First-principles data

| Formula | Theory | Result |
|---|---|---|
| RuAs2(010) on BeO(10-10) | r2SCAN+rVV10 | interface separation energy 0.368 J/m²; shortest interfacial contact distance 2.67 Å; interface dipole potential -0.00703 eV |
| Pt(111) on PtTe2(0001) | r2SCAN+rVV10 | interface separation energy 1.89 J/m²; shortest interfacial contact distance 2.53 Å; work function difference (Pt minus PtTe2) 1.30 eV |